First-principles data

Calculations on Mn2PbAs2 in I4/mmm with r2SCAN yield a V/N of 21.6 Å3/atom.
With PBE, we obtain for Ir2 Lu7 Se2 in Imm2 a V/N of 23.6 Å3/atom.
With r2SCAN, we obtain for Li3 O4 Rb1 Si1 in P2 a V/N of 14.8 Å3/atom.
Calculations on BaThO3 (barium thorium oxide) in Pnma with r2SCAN yield a D_calc of 8.05 g/cm³ and an E_coh of 6.87 eV/atom. In the lab, BaThO3 (perovskite type) shows a density of 7.68 g/cm³ (X-ray cell volume).
With r2SCAN, we obtain for KOsO3 in Pm-3m a V/N of 11.8 Å3/atom.
Calculations on Cu1 Li1 Ni1 Sn1 in F-43m with r2SCAN yield an E_form of -0.17 eV/atom.
Calculations on WNiIr in Ama2 with r2SCAN yield a D_calc of 17.86 g/cm³, an E_coh of 6.77 eV/atom and a DOS at the Fermi level of 0.74 per eV per atom.
Calculations on LaFeNi4 in Cmmm (transition: Curie) with PBE force theorem yield a force-theorem Weiss temperature of 734 K, a width of the magnon spectrum from force-theorem calculations of 141 meV and a magnon stiffness calculated with the force theorem of 453 meV Å².
With r2SCAN, we obtain for double perovskite cesium sodium indium chloride an E_form of -1.98 eV/atom.
With r2SCAN+rVV10, we obtain for Ba2YAlSe5 in Cmc21 an E_form of -2.02 eV/atom.
Calculations on CsAsF6 in F-43m with HSE06 yield an E_form of -2.56 eV/atom.
Calculations on L12 TiPt3 with r2SCAN yield an E_form of -0.92 eV/atom.
With r2SCAN+rVV10, we obtain for Br6 Pt1 S2 in P-1 a D_calc of 4.87 g/cm³, an energy relative to competing phases of 13 meV per atom and an E_coh of 2.54 eV/atom.
With PBE, we obtain for TiGeSb in P4/nmm a net magnetic moment μ of 0.00 μB/atom.
With r2SCAN, we obtain for YPtSi in Imm2 an E_form of -1.27 eV/atom.
Calculations on BaCO3·H2O in P21/m with r2SCAN+rVV10 yield a D_calc of 3.62 g/cm³, an energy relative to competing phases of 42 meV per atom and an E_coh of 5.17 eV/atom.
With r2SCAN, we obtain for Hf1 Mn1 Ni2 in Fm-3m a bulk elastic modulus of 157 GPa.
Calculations on Ca1 Ni1 O6 Ti2 in R3 with r2SCAN+U yield an E(lowest non-FM order) − E(FM) of -2 meV per magnetic atom.
With r2SCAN, we obtain for Y3CoGe7 in Amm2 a V/N of 19.3 Å3/atom.
Calculations on Bi2 O6 Zn1 in P-31m with r2SCAN+rVV10 yield an E_form of -1.01 eV/atom.
With PBEsol, Reuss's bound at 300 K, we obtain for Ni16 Si7 Ta6 in Fm-3m a PBEsol-calculated K_Reuss at room temperature of 237.6 GPa.
Calculations on NCl3 in Cmc21 with r2SCAN+D4 yield a net magnetic moment μ of 0.00 μB/atom.
Calculations on Cu1 Hf1 Pt1 in P4/nmm with r2SCAN yield a net magnetic moment μ of 0.00 μB/atom.
Calculations on Al1 Be1 Pd2 in P21 with r2SCAN yield a D_calc of 7.91 g/cm³, an E_coh of 4.56 eV/atom and a DOS at the Fermi level of 0.33 per eV per atom.
Calculations on Ba3 Be1 S4 in I-43m with HSE06 yield a calculated energy gap of 3.21 eV.
With r2SCANh, we obtain for K1 Nb1 O6 Te1 in Pnma a net magnetic moment μ of 0.00 μB/atom.
Calculations on Rb2KMnCl5 in P4/mmm with r2SCAN+rVV10 yield a calculated minimum direct band gap of 3.71 eV.
With r2SCAN, we obtain for CsNaSi2 in C2/c a net magnetic moment μ of 0.00 μB/atom.
Calculations on NaPF6 (sodium hexafluorophosphate) in P42/mcm with HSE06 yield a calculated energy gap of 9.61 eV.
With r2SCAN, we obtain for K1 Mn1 O2 in P-4m2 a D_calc of 2.90 g/cm³, an E_coh of 4.17 eV/atom and a DOS at the Fermi level of 0.14 per eV per atom.
Calculations on ordered InSb0.5As0.5 in Pmc21 with HSE06+D3 yield a V/N of 30.2 Å3/atom.
With r2SCAN, we obtain for Cs1 Rh2 Sb2 in I4/mmm a bulk elastic modulus of 40 GPa.